## SnGe2SeTe2 (P3m1)
vdW-DF results
mean electron mass: 0.26 m_e

## Si3Ge3N8 (C2)
GGA-PBEsol results
mean electron mass: 0.37 m_e